Computed values

orthorhombic PdY3 (010) [Pnma, No. 62] / r²SCAN / surface energy per unit area: 1.10 J/m^2
tetragonal MoNb3 (101) [P4/mmm, No. 123] / r²SCAN / surface energy per unit area: 2.66 J/m^2
tetragonal Ga7InAg16B8Se32 (103) [I-4, No. 82] / r²SCAN (remark: may be polar) / surface energy per unit area: 0.53 J/m^2
monoclinic CdAgTlTe3 (100) [Cm, No. 8] / r2SCAN+rVV10 / surface energy per unit area: 0.41 J/m^2